Calculated properties

formula & space group & case & functional & result \\
\hline
Hf₂ScN & P6₃/mmc, #194 & uniaxial [11-20] strain of +1.2% & DFT-PBEsol & density of electronic states g(E) within roughly 0.2 eV on either side of the Fermi level 1.025 states/eV per atom; elastic strain energy 1.589 meV/atom; σ (uniaxial, tension positive) 2.592 GPa \\
NiCu₇ & Fm-3m, #225 & - & DFT-HSE06 & density of electronic states g(E) within roughly 0.2 eV on either side of the Fermi level 0.206 states/eV per atom \\
Zr₅Mo & C2/m, #12 & ε_biax = -1.2% in the (001) plane & SG4 & density of electronic states g(E) within roughly 0.2 eV on either side of the Fermi level 1.322 states/eV per atom \\
L12 CrNi₃ & - & under uniaxial strain of +2% in the [001] direction, other dimensions fixed & DFT-HSE06 & density of electronic states g(E) within roughly 0.2 eV on either side of the Fermi level 0.612 states/eV per atom; spin polarisation in the vicinity of the Fermi level 0.79 %; largest local magnetic moment (spin contribution) 3.282 μB \\